First-principles data

PBE+U run on Rb3NiCrO4 (space group Cmcm) finished: maximum atom-resolved spin moment = 2.880 Bohr magnetons
PBE0 run on Ge3Zr2TiO9 (space group Amm2) finished: theoretical E_gap = 4.22 eV
LDA (VWN) run on Sc2Ge2Te5 (space group P-3m1) finished: direction-averaged hole mass mh (harmonic mean) = 0.736 m_e
HSE06 run on C40 CrSi2 (space group P6222) finished: theoretical E_gap = 1.23 eV; vs expt.: band gap 0.3 eV (300 K)
PBE run on In3Ga3Al2Sb8 (space group P3m1) finished: ρ_calc = 5.056 g/cm³, average nearest-neighbor distance = 2.738 angstrom, a-axis length = 4.497 angstrom, c-axis length = 29.66 angstrom, mean Sb-site bond distance (CN = 4) = 2.764 angstrom
r2SCAN run on VReS4 (space group P-6m2) finished: DOS near EF (about ±0.2 eV) = 0.867 states/eV per atom
PBEsol run on Tl2SrPbI6 (space group C2/m), -3% biaxial strain in the (001) plane finished: average electron effective mass = 0.30 m_e
SevenNet-l3i5 (machine-learned potential) run on CdPtH6 (space group R-3) finished: shear modulus (VRH average) = 3.55 GPa, Young's modulus (Voigt–Reuss–Hill average) = 10.03 GPa, C11 = 27.07 GPa, C12 = 12.48 GPa, C13 = 13.42 GPa, C33 = 40.44 GPa
PBEsol run on Al2NP (space group R3m), +0.8% uniaxial strain along [1-100] finished: cell volume per atom = 15.0 Å^3/atom
PBE+D3(BJ) run on ordered GaSe0.75S0.25 (space group P3m1) finished: shear modulus (VRH average) = 19.31 GPa, Young's modulus (Voigt–Reuss–Hill average) = 48.13 GPa, C11 = 96.16 GPa, C12 = 24.66 GPa, C13 = 9.82 GPa
PBE run on ordered Hf0.5Zr0.5 (space group P-6m2) finished: DOS near EF (about ±0.2 eV) = 0.911 states/eV per atom, Fermi-surface average of vF = 3.301 10⁵ m/s
PBE run on Ba3Sn3SiGe2 (space group R32) finished: DOS near EF (about ±0.2 eV) = 0.484 states/eV per atom
PBEsol run on α-PbO2-type tin dioxide (space group Pbcn), +1% biaxial strain in the (010) plane finished: first-shell O bond distance (max.) = 2.115 angstrom, lattice strain Δd/d0 of the (010) planes = -0.946 %
CHGNet 0.3.0+D3(BJ) (machine-learned potential) run on WSSe (space group P-3m1) finished: cell volume per atom = 18.7 Å^3/atom
PBEsol run on InBNAs (space group Pmm2) finished: DOS near EF (about ±0.2 eV) = 0.274 states/eV per atom, Fermi-surface average of vF = 6.593 10⁵ m/s
LDA run on CoCuGa6 (space group P-6m2) (remark: doubtful) finished: DOS near EF (about ±0.2 eV) = 0.425 states/eV per atom
PBE run on Ga2AsBi (space group P3m1), -2% uniaxial strain along [1-100] finished: E_strained − E_unstrained = 2.292 meV per atom, σ_uniaxial (tensile > 0) = -1.352 GPa
LDA run on ordered Sc0.5Al0.5N (space group C2/m) finished: mean Al-site bond distance (CN = 6) = 2.093 angstrom
PBE run on Ta3S2 (space group Aem2), +3% biaxial strain in the (100) plane, other dimensions held finished: E_strained − E_unstrained = 24.08 meV per atom, ⟨σ∥⟩ (tension positive) = 6.057 GPa
PET-OMat-S (machine-learned potential) run on B2 ruthenium monosilicide finished: cell volume per atom = 12.7 Å^3/atom
PBE+rVV10L run on NbMoS4 (space group Pmma), at 2 GPa (remark: doubtful) finished: DOS near EF (about ±0.4 eV) = 0.449 states/eV per atom
LDA+U run on Ti2N2O (space group Cmc21), +2% uniaxial strain along [100] (remark: doubtful) finished: direction-averaged hole mass mh (harmonic mean) = 2.226 m_e
PBE run on ScTaO4 (space group P2/c), on the lattice of InTaO4 finished: theoretical direct band gap = 3.850 eV
PBEsol run on Hg6Sn2Se7Te (space group Pm) finished: cell volume per atom = 24.1 Å^3/atom
HSE06 run on GaCl3, sheet finished: valence band maximum below the vacuum level = 8.99 eV
PBEsol run on Pt2Au2CdGe (space group P-6m2) (remark: doubtful: it includes the strain energy of another functional's geometry) finished: formation enthalpy = -0.09 eV/atom
PBEsol run on Sc2AlN3 (space group R3), on the lattice of Ga2AlN3 finished: theoretical E_gap = 3.07 eV
SCAN run on HfSi2C3 (space group P3m1) finished: theoretical E_gap = 0.83 eV
PET-OMat-S (machine-learned potential) run on NaFeAs (space group P4/nmm), +2% uniaxial strain along [001] finished: E_strained − E_unstrained = 0.683 meV per atom, σ_uniaxial (tensile > 0) = 0.600 GPa
r2SCAN run on HfWTi2O8 (space group Pm), -4.5% uniaxial strain along [100] finished: DOS near EF (about ±0.4 eV) = 0.480 states/eV per atom, E_strained − E_unstrained = 9.880 meV per atom, σ_uniaxial (tensile > 0) = -5.916 GPa
HSE06@PBE run on wurtzite AlN (space group P63mc), +0.75% biaxial strain in the (0001) plane finished: theoretical direct band gap = 5.437 eV; vs expt.: unstrained AlN (hexagonal, P63mc): band gap 6.28 eV (0 K)
SevenNet-l3i5+D3(BJ) (machine-learned potential) run on ordered SnSe1.5S0.5 (space group Cm) finished: lowest optical-branch frequency at the BZ center (negative for an imaginary mode) = 54.72 cm⁻¹